First-principles data

[GGA-PBE] YAuH2 (space group P3m1, No. 156): average volume per atom = 15 Å³/atom
[r²SCAN] Na2Ag2Sn (space group Fdd2, No. 43): ΔH_f = -0.1 eV atom⁻¹
[diffusion Monte Carlo on cohesion (with LDA's fixed nodes, against r²SCAN)] BeSeO4 (space group I-4, No. 82): cohesive energy correction ΔE_coh from diffusion quantum Monte Carlo = -0.09 eV atom⁻¹
[r²SCAN] CaMgNi4H4 (space group Pmn21): total magnetic moment per atom = 0.0 μB per atom